Calculated properties

Task: estimate the ωB97M-V/SMD//B3LYP-D4 result for Si–O bond cleavage in Si(OH)3-OSn(OH)3 (tin silicate cluster model) by HF in aqueous solution (3 additional explicit water molecules, 1 M etchant, associative mechanism) (remark: this method missed its lab check; the metal has fewer neighbors than in many solids, so may react far more easily than its film; the metal may hold too few waters; forms with a further bridge, which can be much lower, were left out).
Answer: activation free energy at 25 °C (largest rise from the reactants or any earlier minimum) 46.3 kJ/mol and log10 of the reaction rate per bond in 1/s from the Eyring equation at 25 °C with 1 M etchant 4.7

Q: What does r2SCAN-D4/SMD//B3LYP-D4 give for the Si-N cleavage reaction in the SiN_x wet etch by aqueous H3PO4 (model cluster Si(NH2)3-NH2) (plus 2 explicit H2O, etchant conc. 1 M, proceeding associatively on a path other than the lowest found) (remark: this method missed its lab check; ωB97M-V's Si-N barriers are far below those from measured etch rates)?
A: The activation free energy at 25 °C (largest rise from the reactants or any earlier minimum) is 54.2 kJ/mol.

Task: estimate the r2SCAN-D4/SMD//B3LYP-D4 result for the H3PO4-assisted Si(NHSiH3)(OH)2-NHSiH3 + H2O reaction (aqueous Si–N cleavage, silicon nitride cluster model) (3 additional explicit water molecules, 1 M etchant, associative mechanism) (remark: this method missed its lab check; another of the molecules may react from a side branch more easily; ωB97M-V's Si-N barriers are far below those from measured etch rates).
Answer: activation free energy at 25 °C (largest rise from the reactants or any earlier minimum) 46.5 kJ/mol and log10 of the reaction rate per bond in 1/s from the Eyring equation at 25 °C with 1 M etchant 4.7

Task: estimate the LC-ωPBE-D3(BJ)/SMD//B3LYP-D4 result for the aqueous cleavage of the Si-N bond of Si(NH2)(OH)2-NHSiH3 (a cluster model of silicon nitride) by HF2⁻ with NH4⁺ (3 further explicit waters, etchant at 1 mol/L, its parts already together, an alternative to the lowest path found, associative path) (remark: this method missed its lab check; ωB97M-V's Si-N barriers are far below those from measured etch rates).
Answer: activation free energy at 25 °C (largest rise from the reactants or any earlier minimum) 53.1 kJ/mol

Task: estimate the LC-ωPBE-D3(BJ)/SMD//B3LYP-D4 result for the aqueous reaction Si(NHSiH3)2(OH)-NHSiH3 + F⁻ + NH4⁺ (Si–N cleavage, silicon nitride cluster model) (1 M pre-complexed etchant, +3 explicit H2O, associative route) (remark: this method missed its lab check; ωB97M-V's Si-N barriers are far below those from measured etch rates).
Answer: activation free energy at 25 °C (largest rise from the reactants or any earlier minimum) 50.1 kJ/mol and log10 of the per-bond transition state theory rate in s⁻¹ at 25 °C with 1 M preformed etchant complex 4.0